{"compound": "TiNiCo5", "space_group": "P4/mmm", "system": "on the lattice of TiNiPt5", "method": "r2SCAN meta-GGA", "remark": "doubtful", "N(E) within ~0.2 eV of EF [states/eV per atom]": 1.014, "spin polarization around the Fermi energy [%]": -59.11, "largest atomic spin magnetic moment [μB]": 1.978}
{"compound": "Cd3ZnSe3Te", "space_group": "P3m1", "method": "DFT (PBEsol)", "remark": "without LO-TO splitting", "highest Γ-point phonon frequency [cm-1]": 217}
{"compound": "TiCo2Al3", "space_group": "P4/mmm", "method": "HISS", "V/N [Å^3/atom]": 12.5}
{"compound": "SrAu3Ag2", "space_group": "P6/mmm", "method": "r2SCAN meta-GGA", "e-ph resistivity at 300 K (I ∥ ab) [micro-ohm cm]": 21.45, "ρph(300 K) along c [micro-ohm cm]": 9.156, "total EPC strength λ": 0.470, "average distance an electron travels between collisions at 300 K [nm]": 9.573}